Computed values

wurtzite OZn (P6₃mc), palladium substitutional on zinc, net charge: +1, number of unpaired electrons: 3 / HSE06 / radial distance R of the 3 nearest O atoms from Pd: 2.04 Å / force constant k of the Pd–O stretch (3 nearest O atoms): 8.0 eV/Å² / distance between Pd and its 4th closest O neighbour: 2.06 Å / Pd–O stretching force constant for the 4th nearest O atom: 7.4 eV/Å²